Computed values

Ta-Ti-V-W compound TaTi₃V₆W₂ (R3m) by r²SCAN => lattice parameter along the a axis 5.072 Å, unit-cell edge length c 24.78 Å, crystallographic density D_x 9.005 g/cc, average nearest-neighbor distance ⟨d_NN⟩ 2.673 Å
TaGeNi₁₂Ga₂ (I4/mmm), -3% equibiaxial strain in (001) by r²SCAN => lattice parameter along the a axis 4.915 Å, unit-cell edge length c 14.62 Å, crystallographic density D_x 10.32 g/cc, average nearest-neighbor distance ⟨d_NN⟩ 2.446 Å, d_min(Ga–first shell) 2.458 Å, longest Ga–neighbour distance in the first coordination sphere 2.548 Å
HfZr₂PdNi₃Sb₄ (Pm), +1.6% equibiaxial strain in (001) by r²SCAN => lattice parameter along the a axis 6.907 Å, cell length b 4.262 Å, unit-cell edge length c 7.368 Å, crystallographic density D_x 8.664 g/cc, average nearest-neighbor distance ⟨d_NN⟩ 2.599 Å, d_min(Hf–first shell) 2.670 Å
Ti-Fe-Au compound Ti₄FeAu₃ (P4/mmm), +0.75% equibiaxial strain in (110) by r²SCAN => lattice parameter along the a axis 2.906 Å, unit-cell edge length c 15.02 Å, crystallographic density D_x 10.98 g/cc, average nearest-neighbor distance ⟨d_NN⟩ 2.731 Å, d_min(Fe–first shell) 2.530 Å, longest Fe–neighbour distance in the first coordination sphere 2.558 Å
VSn4S6Se4 (P3m1) by rVV10 => lattice parameter along the a axis 3.753 Å, unit-cell edge length c 29.33 Å, crystallographic density D_x 4.800 g/cc, average nearest-neighbor distance ⟨d_NN⟩ 2.632 Å
Cr2Mn3Al (P4/mmm) by r²SCAN => lattice parameter along the a axis 2.807 Å, unit-cell edge length c 8.524 Å, crystallographic density D_x 7.315 g/cc, average nearest-neighbor distance ⟨d_NN⟩ 2.395 Å, d_min(Cr–first shell) 2.347 Å, longest Cr–neighbour distance in the first coordination sphere 2.450 Å
Ta3WB3 (R3m), at 6 GPa by r²SCAN => lattice parameter along the a axis 3.190 Å, unit-cell edge length c 30.03 Å, crystallographic density D_x 14.29 g/cc, average nearest-neighbor distance ⟨d_NN⟩ 2.217 Å, d_min(B–first shell) 2.191 Å, longest B–neighbour distance in the first coordination sphere 2.458 Å
V₂SSe₃ (Pmn2₁) by r2SCAN+rVV10 => lattice parameter along the a axis 3.337 Å, cell length b 5.915 Å, unit-cell edge length c 12.22 Å, crystallographic density D_x 5.107 g/cc, average nearest-neighbor distance ⟨d_NN⟩ 2.403 Å, d_min(Se–first shell) 2.453 Å
Al-Cu compound Al₂Cu (I4₁/amd) by r²SCAN => lattice parameter along the a axis 2.785 Å, unit-cell edge length c 22.86 Å, crystallographic density D_x 4.403 g/cc, average nearest-neighbor distance ⟨d_NN⟩ 2.575 Å [experiment: Al2Cu (θ, I4/mcm): density 4.36 g/cm³]
SrAg2S2 (I41/amd) by HSE => lattice parameter along the a axis 6.160 Å, unit-cell edge length c 12.81 Å, crystallographic density D_x 5.023 g/cc, average nearest-neighbor distance ⟨d_NN⟩ 2.504 Å
HfTi₃C₂N₂ (Pmmm), -0.5% equibiaxial strain in (001) by r²SCAN => lattice parameter along the a axis 3.084 Å, cell length b 4.320 Å, unit-cell edge length c 6.230 Å, crystallographic density D_x 7.485 g/cc, average nearest-neighbor distance ⟨d_NN⟩ 2.149 Å, d_min(C–first shell) 2.152 Å
CsTlTaCl6 (P3m1), -3% biaxial strain in the (0001) plane by r²SCAN => lattice parameter along the a axis 6.896 Å, unit-cell edge length c 6.103 Å, crystallographic density D_x 4.829 g/cc, average nearest-neighbor distance ⟨d_NN⟩ 2.617 Å, d_min(Tl–first shell) 3.288 Å, longest Tl–neighbour distance in the first coordination sphere 3.452 Å
La₄Ir₃Ge (lanthanum iridium germanide) (Pmm2), 3 GPa by r²SCAN => lattice parameter along the a axis 4.150 Å, cell length b 4.315 Å, unit-cell edge length c 10.71 Å, crystallographic density D_x 10.44 g/cc, average nearest-neighbor distance ⟨d_NN⟩ 2.823 Å
Rh-Sn compound RhSn₂ (Fm3̄m) by r²SCAN => lattice parameter along the a axis 6.352 Å, crystallographic density D_x 8.821 g/cc, average nearest-neighbor distance ⟨d_NN⟩ 2.750 Å [experiment: RhSn2 (CoGe2 type): density 9.39 g/cm³ (low-temperature form)]
MnCr₂SiSe₆ (R3), +2% equibiaxial strain in (0001) by HSE => lattice parameter along the a axis 6.538 Å, unit-cell edge length c 17.01 Å, crystallographic density D_x 5.228 g/cc, average nearest-neighbor distance ⟨d_NN⟩ 2.509 Å, d_min(Mn–first shell) 2.613 Å, longest Mn–neighbour distance in the first coordination sphere 2.766 Å
Nb-Ir compound NbIr (Pmma) by r²SCAN => lattice parameter along the a axis 13.77 Å, cell length b 2.858 Å, unit-cell edge length c 4.843 Å, crystallographic density D_x 14.91 g/cc, average nearest-neighbor distance ⟨d_NN⟩ 2.771 Å [experiment: NbIr (L1_0, P4/mmm): density 15.2 g/cm³]